Computed values

Within r2SCAN meta-GGA, CuTi2(PO4)3 (space group R-3c) is found to have a formation energy from the elements of -2.56 eV atom⁻¹. Within r2SCAN meta-GGA, niocalite NbCa7Si4O17F is found to have a formation energy from the elements of -3.34 eV atom⁻¹. BiRbCs2 (space group No. 194) was studied in r2SCAN+rVV10, where its formation energy from the elements equals -0.52 eV atom⁻¹. Within r2SCAN+rVV10, C20H20Cu5N6O14 (space group No. 2) is found to have a formation energy from the elements of -0.43 eV atom⁻¹. Ca2HfNbN4 (space group P2/m) was studied in r2SCAN meta-GGA, where its formation energy from the elements equals -1.59 eV atom⁻¹. Within r2SCAN meta-GGA, GaZr3 (space group No. 139) is found to have a formation energy from the elements of -0.32 eV atom⁻¹. CuHf4C2 (space group No. 63) was studied in r2SCAN meta-GGA, where its formation energy from the elements equals -0.69 eV atom⁻¹. Mo6W5V (space group No. 71) was studied in r2SCAN meta-GGA, where its formation energy from the elements equals -0.05 eV atom⁻¹. Ga2MoTi3C2 (space group No. 156) was studied in r2SCAN meta-GGA, where its formation energy from the elements equals -0.72 eV atom⁻¹. Within r2SCAN meta-GGA, HfTi2NiPd3As4 (space group Pm) is found to have a formation energy from the elements of -0.77 eV atom⁻¹. Within r2SCAN meta-GGA, Sc12Ni6Zn (space group Im-3) is found to have a formation energy from the elements of -0.32 eV atom⁻¹. U3PdNa4N8 (space group No. 12) was studied in r2SCAN meta-GGA, where its formation energy from the elements equals -0.92 eV atom⁻¹. PbNa3F7 (space group No. 8) was studied in r2SCAN meta-GGA, where its formation energy from the elements equals -2.64 eV atom⁻¹. Am6ZrO12 (space group R-3) was studied in r2SCAN meta-GGA, where its formation energy from the elements equals -3.32 eV atom⁻¹. NaCr2MoF8 (space group C2/m) was studied in r2SCAN+U, where its formation energy from the elements equals -2.78 eV atom⁻¹. Within r2SCAN+rVV10, vanadium ditelluride (VTe2) (space group No. 194) is found to have a formation energy from the elements of -0.42 eV atom⁻¹.